DFT results

LuBiTeO₆ (space group No. 19) by r2SCAN => calculated band gap E_g 3.56 eV
Mn₂ZnAl₆Sb₆Te₃ (space group No. 157) by r2SCAN+rVV10 => net magnetization 0.00 μ_B/atom
YCoC (space group No. 131) by r2SCAN => density ρ 5.80 g/cm³, formation energy with respect to competing phases -42 meV atom⁻¹, E_coh 5.86 eV/atom, total density of states (TDOS) at E_F 0.33 per eV per atom
calcium orthogermanate (Ca₂GeO₄) (space group No. 61), (001) slab by r2SCAN => E_surf 0.93 J/m2
TlPbF₃ (space group No. 62) by HSE06 with spin-orbit coupling => E_g,dir − E_g (HSE06+SOC) 0.05 eV, HSE06 band gap reduction due to spin-orbit coupling 0.31 eV
Zr₇N₆H₂ (space group No. 166) by r2SCAN => net magnetization 0.00 μ_B/atom
tungsten monoboride (WB) (space group No. 63) by r2SCAN => E_f -0.29 eV/atom [experiment: WB (tetragonal, I41/amd): formation enthalpy -71.1 kJ/mol (298 K)]
BeGeP₂ (space group No. 115) by r2SCAN => density ρ 3.41 g/cm³, formation energy with respect to competing phases -38 meV atom⁻¹, E_coh 3.95 eV/atom
La2Y (space group Cmcm) by PBEsol => modulus of rigidity 23 GPa, E 56 GPa
Tl₃AlSi₂Te₆ (space group No. 163), temperature: 600, bands: hse06, carriers: electrons, doping: 19 by AMSET without the carriers' screening of phonons (r2SCAN's bands fitted to HSE06's, with spin-orbit coupling) => electron mobility at 600 K (AMSET) 7 cm² V⁻¹ s⁻¹, AMSET-calculated n-type mobility at 600 K along the axis with the second-highest mobility 9 cm² V⁻¹ s⁻¹, relative contribution of polar optical phonons to electron scattering in the pure crystal at 600 K 95 %, inverse electron lifetime due to polar phonons in the impurity-free crystal at 600 K 225.3 per ps, AMSET carrier mobility at an n-type doping level of 10¹⁹ cm⁻³ and T = 600 K 6 cm² V⁻¹ s⁻¹, electrical conductivity at an electron concentration of 10¹⁹ cm⁻³ and 600 K (AMSET) 10 S/cm
ZnAlSbTe (space group No. 160) by r2SCAN => cell volume per atom 29.1 Å3/atom
Rb₉In₅As₈ (space group No. 68) by r2SCAN+rVV10 => calculated band gap E_g 0.86 eV
Sc₃CO₂ (space group No. 71) by r2SCAN, from the optical spectrum => conduction-electron plasma energy 4.85 eV
rubidium auride (RbAu) (space group No. 225), carriers: holes by a thermal average over PBEsol's bands (fitted to HSE06's, with spin-orbit coupling) => m*_h,cond (HSE06 bands) 0.748 mₑ
Zr2Nb4Pb (space group I4/mmm) by r2SCAN with the coupling to phonons => electronic specific heat coefficient γ calculated with r2SCAN 28.72 mJ/(mol K²)
KBaBiTeO₆ (space group No. 146) by DD-r2SCANH with spin-orbit coupling => bandgap difference (lowest direct − fundamental, DD-r2SCANH) 1.35 eV